Simulation summary

Crystal & Symmetry & Functional & Average distance from the Co site to its 12 nearest neighbors [angstrom] \\
\hline
Co3 Ni8 Pt1 & C2/m, monoclinic & DFT (PBEsol) & 2.487 \\